According to HSE06, Ag on the Pd site (AgPd) (site 1 of 4) in tetragonal Hf₂Pd₉Sn (P4/mmm) (1 of 18 replaced) has an electronic density of states near the Fermi level (within about 0.4 eV) of 0.212 states/eV per atom.

According to MACE-MPA-0 (machine-learned potential), the (10-10) surface of ScCu3Ga2 (P63/mmc) (3.6 Å film) has an E_surf of 1.19 J/m^2.